| Formula | Space group | System | Method | Remark | Result |
|---|---|---|---|---|---|
| monoclinic ZrO2 | P2_1/c | niobium replacing zirconium (NbZr), charge 0, spin 1/2, about C1 symmetry, nucleus: Nb with 7 O at 2.00 to 2.27 Å, part of the defect and with the most spin | hybrid DFT (HSE06) | transition-metal guests' couplings missed their lab check; much of the isotropic part may be the PAW potential's error; the PAW potential put a test molecule's isotropic part far off; the orbital term is left out, and may be large | ⁹³Nb principal hyperfine coupling constant of smallest magnitude -24.2 MHz; ⁹³Nb HFC principal value (middle in magnitude) -346 MHz; ⁹³Nb principal hyperfine coupling constant of largest magnitude -374 MHz; A_iso,core(⁹³Nb) -49.4 MHz |
| GaP | F-43m | Si on Ga's site at the Ga core of the perfect 60° dislocation, Burgers vector 1/2⟨110⟩, line along ⟨110⟩, glide plane (111), core structure: glide set, with a 5/7 ring and a single period, one defect per 15.4 Å of line | DFT (r2SCAN) | - | nearest-neighbor distance of Si in bulk, q = +1 2.29 Å; Löwdin partial charge of Si in the bulk for the +1 charge state 0.47 e |
| GaSb (110) surface, otherwise clean | - | reaction AsH2C(CH3)3(g) + CH3* → AsHC(CH3)3* + CH4(g) (exchange with a surface group; the molecule's H atom bonds to the surface group's C atom, and the rest of the molecule stays on the surface) at a surface Ga atom, a neighbouring Sb bears H, 1.58 nm² cell | rev-vdW-DF2//r2SCAN+rVV10 | not checked against measurements | adsorption energy of the reactant before it reacts (negative values mean binding) -0.82 eV; reaction energy from separated reactants to separated products -0.90 eV; reaction energy from separated reactants to adsorbed products, before desorption -1.06 eV; ΔE_des of the gaseous product 0.15 eV |
| surface decomposition of CH3CH2NCH2* to CH2CH2NCH2* + H* on the Al termination of Ni2Al3(10-11) | - | - | r2SCAN+rVV10//rev-vdW-DF2 | not checked against measurements | reaction energy relative to isolated adsorbed species, without coadsorbate interactions 0.08 eV |
| a-Ta2O5 surface with an areal OH density of 4.7 × 10¹⁴ cm⁻² | - | reaction O-AlMe2* + H2O → O-AlMe(OH)* + CH4 (co-reactant's ligand exchange; following O-H* + AlMe3 → O-AlMe2* + CH4; the grafted Al is bonded to one O and one OH of the surface), 1.27 nm² cell | HSE06-D3(BJ)//r2SCAN+rVV10 | r2SCAN+rVV10 missed its lab check on barriers; a lower path may exist; one patch of a glass that a learned potential made | E_act (adsorbed reactants → TS) 1.10 eV; TS energy relative to isolated reactants 0.24 eV; activation energy of the back reaction from an intermediate 1.79 eV |
| amorphous ternary oxide containing gallium and zinc in a mole ratio of 1 to 1 | - | O atom (bonded to 1 Ga and 2 Zn; 3.36 Å from the defect) at an O vacancy (charge 0; the missing O was bonded to 2 Ga and 1 Zn; nearest metals Zn at 1.5 Å, Ga at 1.6 Å, Ga at 2.5 Å, Zn at 3.0 Å and Ga at 3.3 Å) | DFT (r2SCAN) | not checked against measurements; a learned potential made the glass; with the core hole its sign may differ | O 1s XPS binding energy shift (initial-state approximation) referenced to the mean of all O sites in the defect-free film 0.01 eV; initial-state O 1s core-level binding energy shift relative to the same atom in the defect-free structure -0.06 eV |
| amorphous multicomponent oxide with In, Ga and Zn cations in a mole ratio of 2:1:3 | - | O atom (bonded to 1 In, 1 Ga and 1 Zn at 1.86 to 2.08 Å), defect-free, quenched sample 5 | HSE06 on r2SCAN geometries | such values missed their lab check; a learned potential made the glass | ¹⁷O quadrupole coupling constant (C_Q) 5.34 MHz |
| diamond-cubic Ge | - | substitutional cobalt dopant (CoGe), at the measured lattice, charge -1, spin 1, about C3v symmetry, nucleus: Co with 4 Ge at 2.36 to 2.39 Å, part of the defect and with the most spin | hybrid DFT (HSE06) | transition-metal guests' couplings missed their lab check; sensitive to the k-mesh; the orbital term is left out, and may be large | isotropic HFC a_iso for cobalt-59 -75.1 MHz; axial part (A∥ − A_iso)/2 of the ⁵⁹Co hyperfine coupling -21.6 MHz |
| LiF(100) facet | - | ligand transfer F* + BFCl2 → Cl* + BF2Cl, which hands Cl to a top Li atom (originally bonded to 5 F), 1.18 nm² cell | r2SCAN+rVV10 | the saddle covers only a later part of the step | zero-point correction to the activation barrier from the adsorbed state 0.01 eV; ΔZPE of the transition state relative to the separated reactants 0.02 eV |
| one adsorbed Ag atom on a (111)-oriented Pt substrate compressed by 3% along both in-plane directions | - | - | transition-state theory on r2SCAN+rVV10 | not checked against measurements; the program warned about an electronic state; only a scale, as the barrier is under 3 kT | hopping rate per path in the easiest direction at 100 °C 7.4e+10 s⁻¹; hopping rate per path in the easiest direction at 250 °C 1.7e+11 s⁻¹; hopping rate per path in the easiest direction at 400 °C 2.7e+11 s⁻¹ |
| a free-standing (001) film of 6 cation layers cut from polar orthorhombic (Pca21) ZrO2 | - | polar axis c, 1×2 cell, with 2 × (OH⁻ added on the positive face and H⁺ added on the negative face), doped with 2 La for Zr and 1 O vacancy per 53 Å² cell, dopants in the middle layers | r2SCAN on r2SCAN+rVV10 geometries | not checked against measurements; the doped film is only metastable; includes a rearrangement of a face; sensitive to the arrangement of H; its sign can depend on which middle layer the dopants took | doping-induced change in the vacuum level difference (positive polar surface minus negative polar surface) -1.46 eV |
| clean Al(100) + 12.6 Cl/nm² | - | recoil ejection of AlCl from the surface, kick along the outward normal to the group fragment of 1 Al and 1 Cl as a whole with ligands that it shared with its neighbours, which has 4 Al-Al and 1 Cl-Al bonds to the surface and whose Al lies 3.74 Å below the highest atom, 1.27 nm² cell at 0 K | r2SCAN molecular dynamics | this method missed its lab check on differences between elements' cohesive energies; it passes close to another atom; the threshold for a recoil of one of its atoms alone could be quite different | threshold energy for recoil ejection 5.77 eV; Eth(recoil)/E_removal(frozen atoms) 1.52 |
| aqueous Si-Ge scission with HF as the etching species (Si(GeH3)(OH)F-GeH3 cluster for SiGe) | - | 3 further explicit waters, etchant at 1 mol/L, associative path | LC-ωPBE-D3(BJ)/SMD//B3LYP-D4 | this method missed its lab check | free energy of the pre-reaction complex with respect to the isolated reactants at 25 °C 16.5 kJ mol⁻¹; first transition-state Gibbs energy referenced to infinitely separated reactants (silicon–fluorine bond formation and 2 hydrogen transfers, 25 °C) 39.4 kJ mol⁻¹; ΔG(INT1, adduct) at 25 °C relative to separated reactants 28.5 kJ mol⁻¹; G_rel(TS2) at 25 °C (Si–Ge bond rupture, isolated reactants = 0) 79.7 kJ mol⁻¹; G_rel of intermediate 2 after bond scission and attachment of a new group to the center (25 °C, reference: separated reactants) 61.3 kJ mol⁻¹; Gibbs energy ΔG of the post-reactive complex relative to the reactants at infinite separation (25 °C) -85.9 kJ mol⁻¹ |
| interstitial O near the interface of Al2O3 on GaN(0001) | - | 0.0 Å into the GaN from interface 2, the N face, (000-1), of GaN against Al2O3, bonded to 3 Ga at charge +2, bonded to 3 Al at charge -2, Fermi level at the VBM of GaN, against O2 molecules | HISS | one site in one model; not converged with the cell's size; not checked against measurements | ΔEf, charge state -1 3.29 eV |
| amorphous ternary oxide containing indium and gallium in a mole ratio of 1 to 1 | - | Ga atom (with a share of the trapped electrons; neighbours O at 1.88, 1.88 and 1.94 Å; nearest metal In at 2.67 Å; 1.5 Å from the defect) at an O vacancy (charge 0; the missing O was bonded to 1 In and 2 Ga; nearest metals Ga at 1.5 Å, In at 1.6 Å, Ga at 2.6 Å, Ga at 3.3 Å and In at 3.4 Å) | DFT (r2SCAN) | such values missed their lab check; a learned potential made the glass; the sign means little, as η is near 1 | ⁷¹Ga quadrupole coupling C_Q (eQV_zz/h) -12.6 MHz; asymmetry parameter η of the electric field gradient tensor 0.99 |
| Li substituted at the Ta position in non-crystalline Ir45Ta55 | - | mean over sites | PBEsol on r2SCAN geometries | not checked against measurements; a learned potential made the glass; only 2 sites gave a value | E_sub with μ_Li and μ_Ta set to the bulk elements 0.83 eV |